Calculated properties

r2SCAN+D4 predicts that 2H-MoSe$_2$ has a density of 6.61 g/cc and a decomposition energy (negative if stable) of -232 meV per atom. Experiment gives MoSe2 (P63/mmc) a density of 6.9 g/cm³.

r²SCAN predicts that trigonal La$_2$MgSi$_2$Te$_2$ [No. 164] has a density of 5.49 g/cc, a decomposition energy (negative if stable) of 10 meV per atom, a cohesive energy E$_c$ of 4.51 eV/atom and a DOS at the Fermi level of 0.25 per eV per atom.

PBEsol gives LaOsH8 [I-4m2] a formation energy of -0.30 eV/atom.

a learned potential, harmonic, on a structure that the potential relaxed and DFT didn't gives hexagonal Zr$_6$OsPb$_2$ [No. 189] (element: Os) a frequency of the softest zone-centre optic mode with a machine-learning interatomic potential (negative when imaginary) of 70 cm-1, an ω$_{max}$(Γ) (MLIP, no LO-TO splitting) of 209 cm-1, a lowest cell-doubling zone-boundary phonon frequency (MLIP, imaginary modes shown as negative) of 28 cm-1, a wavenumber of the largest imaginary mode from a machine-learned force field (written as negative, 0 if absent) of 0 cm-1, a maximum phonon frequency (machine-learning potential) of 221 cm-1 and an average phonon frequency from a machine-learning interatomic potential of 128 cm-1.

HSE06 gives KF3 [R-3m] a magnetization M of 0.00 Bohr magnetons per atom.

r²SCAN predicts that cubic Na$_{16}$O$_7$ [No. 225] has a density of 2.28 g/cc, a decomposition energy (negative if stable) of 53 meV per atom and a cohesive energy E$_c$ of 2.80 eV/atom.

r2SCAN+rVV10 predicts that monoclinic Li$_{11}$Si$_6$As$_5$Te$_{22}$ [No. 5] (gap: HSE06, wavelength: 589, thickness: 30) has a calculated Kane energy E$_P$ of the lowest direct interband transition of 0.14 eV.

r2SCAN+U predicts that cubic KBaCoF$_6$ [No. 216] has a magnetization M of 0.00 Bohr magnetons per atom.

r²SCAN gives orthorhombic PrOsC$_2$ [No. 38] (remark: 4f moments left out) a magnetization M of 0.00 Bohr magnetons per atom.

r2SCAN+rVV10 predicts that MgSc$_2$Se$_4$ spinel has a volume of 24.7 A^3/atom.

r²SCAN predicts that tetragonal SrPdS$_2$ [No. 127] has a formation energy of -1.36 eV/atom.

r2SCAN+rVV10, for the best-conducting or the mean polarisation predicts that tetragonal BaCdBi$_2$ [No. 139] has a lowest plasmon energy (best-conducting or mean polarization) of 11.31 eV.

r2SCAN+U predicts that tetragonal Li$_2$CoF$_4$ [No. 139] has a density of 3.53 g/cc.

r²SCAN gives monoclinic Na$_2$CO$_3$ [No. 15] an ε$_∞$ of 2.01, a lowest optic-mode frequency ω$_{opt}$,min of 3 cm-1, a highest zone-centre phonon wavenumber with the longitudinal-optical (LO) correction of 1555 cm-1 and a Pekar factor 1/ε$_∞$ − 1/ε_0 of 0.296.

HSE06 gives V3SbS6 [Cm] a calculated minimum direct band gap of 0.85 eV.

r²SCAN predicts that pyrite-type NiS2 [Pa-3] has a density of 4.42 g/cc, a decomposition energy (negative if stable) of -52 meV per atom and a cohesive energy E$_c$ of 3.95 eV/atom. As measured, it has a density of 4.437 g/cm³ (pyrite type, X-ray density).